DFT results

(100)-oriented intermetallic Co2AgCu surface [I4/mmm, no. 139], 3.6 Å thick layer; vdW-DF; density of states within about 0.2 eV of the Fermi level 1.167 states/eV per atom; largest spin moment on one atom 1.824 μB
YInBi2 [P4/mmm], (110) surface, 5.9 Å film; WC; density of states within about 0.2 eV of the Fermi level 0.590 states/eV per atom
(110)-oriented intermetallic Au3Cu surface [Pmmm, no. 47], 6.1 Å thick layer; r2SCAN meta-GGA; work function 5.05 eV
(11-20)-oriented Li6AsSb surface [P-6m2, no. 187], 4.5 Å thick layer; mBEEF; electron affinity 2.28 eV
Ga3TeSeS [Cm, no. 8], free-standing 2D crystal, layer count 1; DFT-LDA; hole mass (harmonic mean over directions) 0.203 m_e
Zr3CoBi [P21/m]; HSEsol; density of states within about 0.2 eV of the Fermi level 0.585 states/eV per atom
HfW2TiSi4 [Pm], Mo substituting for Ti, 1 in 4; DFT (PBEsol); density of states within about 0.4 eV of the Fermi level 0.465 states/eV per atom
MgCdZn2Se3S [Cm, no. 8]; DFT (PBEsol); energy of formation -0.79 eV/atom